First-principles data

At the rev-vdW-DF2 level, Al–ligand bond scission on Al-terminated Al3Ti(110) (Al(CH3CH(CH2)CH3)F2* → AlF2* + CH3CH(CH2)CH3*) (remark: this method missed its lab check; an earlier saddle may be higher; no saddle was found on the path; the top lies below the separated reactants or products) shows an energy of the proposed path's top above the adsorbed reactant of 0.50 eV and an energy of the proposed path's top relative to the gas-phase reactant of -1.49 eV.
According to RPBE//rev-vdW-DF2, the reaction MoO(N(CH3)2)* → MoO* + N(CH3)2* on Mo(110) (remark: no saddle, as the path falls straight to the products) has an energy of the proposed path's top above the adsorbed reactant of 0.67 eV.
At the optB88-vdW//rev-vdW-DF2 level, the Cl-transfer step from adsorbed RuCl3 to the Ru(0001) surface, RuCl3* → RuCl2* + Cl* (remark: the same calculation in rev-vdW-DF2 missed its lab check; no saddle, as the path falls straight to the products; the top lies below the separated reactants or products) shows an energy of the proposed path's top above the adsorbed reactant of -0.07 eV.
At the RPBE//rev-vdW-DF2 level, surface decomposition of SiHBr2* to SiHBr* + Br* on the Si termination of NbSi2(10-12) (remark: no saddle, as the path falls straight to the products) shows an energy of the proposed path's top above the adsorbed reactant of 0.10 eV.
According to RPBE//rev-vdW-DF2, the reaction Mo((CH3)3CN)(N(CH3)2)* → Mo((CH3)3CN)* + N(CH3)2* on Si-terminated hexagonal MoSi2(10-11) (remark: the surface itself rearranges; no saddle, and the path may rise further; the top lies below the separated reactants or products) has an energy of the proposed path's top above the adsorbed reactant of -0.21 eV.
According to rev-vdW-DF2, the reaction Ir(C2H4)2(Cp)* → Ir(cyclo[CCHCHCHCH])(C2H4)2* + H* on Ir(211) (remark: this method missed its lab check; it probably has a faster way to split; no saddle was found on the path) has an energy of the proposed path's top above the adsorbed reactant of 0.52 eV and an energy of the proposed path's top relative to the gas-phase reactant of -3.15 eV.
According to r2SCAN+rVV10//rev-vdW-DF2, the decomposition Al(C2H5)2I* → Al(C2H5)2* + I* over Al-terminated γ-TiAl(110) (remark: the same calculation in rev-vdW-DF2 missed its lab check; no saddle was found on the path; the slab's lower magnetic state isn't used; a reactant or product has no intact minimum; further bonds break past the saddle) has an energy of the proposed path's top above the adsorbed reactant of 0.00 eV and an energy of the proposed path's top relative to the gas-phase reactant of -1.63 eV.
At the r2SCAN+rVV10//rev-vdW-DF2 level, the reaction Al(EtCp)I* → Al(EtCp)* + I* on Al/Ni-terminated NiAl(110) (remark: the same calculation in rev-vdW-DF2 missed its lab check; no saddle was found on the path) shows an energy of the proposed path's top above the adsorbed reactant of 0.00 eV.
According to RPBE//rev-vdW-DF2, the reaction Al(C2H5)2(Cp)* → Al(C2H5)2* + (Cp)* on Al/Co-terminated CoAl(110) (remark: the program warned about an electronic state; no saddle was found on the path) has an energy of the proposed path's top above the adsorbed reactant of 0.26 eV and an energy of the proposed path's top relative to the gas-phase reactant of -0.63 eV.
According to optB88-vdW//rev-vdW-DF2, the elementary step SiBr2CH3* → SiBrCH3* + Br* over the silicon-terminated (021) facet of C49-phase TiSi2 (axis convention a < c < b) (remark: the same calculation in rev-vdW-DF2 missed its lab check; no saddle, as the path falls straight to the products) has an energy of the proposed path's top above the adsorbed reactant of 0.40 eV.
At the RPBE//rev-vdW-DF2 level, the reaction ScI* → Sc* + I* on Al/Sc-terminated Al3Sc(111) (remark: no saddle was found on the path) shows an energy of the proposed path's top above the adsorbed reactant of 0.94 eV.
At the rev-vdW-DF2 level, the decomposition of adsorbed SiI2N(C(CH3)(NCH(CH3)2))(CH(CH3)2) to adsorbed SiIN(C(CH3)(NCH(CH3)2))(CH(CH3)2) and an adsorbed iodine atom on the Co/Si-terminated (100) surface of CoSi (remark: this method missed its lab check; close to its periodic image, so may depend on the cell's size; no saddle, as the path falls straight to the products) shows an energy of the proposed path's top above the adsorbed reactant of 0.08 eV.
At the r2SCAN+rVV10//rev-vdW-DF2 level, the splitting of Al(C2H5)2(CH3O)* into Al(C2H5)(CH3O)* and C2H5* on the Al3Ta(110) surface with aluminum as the outermost layer (remark: the same calculation in rev-vdW-DF2 missed its lab check; an earlier saddle may be higher; no saddle, and the path may rise further; the top lies below the separated reactants or products) shows an energy of the proposed path's top above the adsorbed reactant of 0.01 eV and an energy of the proposed path's top relative to the gas-phase reactant of -2.38 eV.
According to RPBE//rev-vdW-DF2, the splitting of SiH2CH2CHCH2* into CH2CHCH2* and SiH2* on the NiSi2(111) surface with silicon as the outermost layer (remark: no saddle, as the path falls straight to the products) has an energy of the proposed path's top above the adsorbed reactant of 0.93 eV.
According to rev-vdW-DF2, the reaction Mo(PF3)* → Mo* + PF3* on Si-terminated Mo3Si(110) (remark: this method missed its lab check; no saddle was found on the path) has an energy of the proposed path's top above the adsorbed reactant of 1.15 eV.
According to optB88-vdW//rev-vdW-DF2, the surface reaction Ta(HCl)NCl3* → TaNCl3* + HCl* on the N termination of ε-phase TaN(10-11) (remark: the same calculation in rev-vdW-DF2 missed its lab check; the barrier may be far too high, as the path may not begin at the reactant's lowest pose; no saddle, as the path falls straight to the products; a reactant or product has no intact minimum; further bonds break past the saddle) has an energy of the proposed path's top above the adsorbed reactant of 0.58 eV.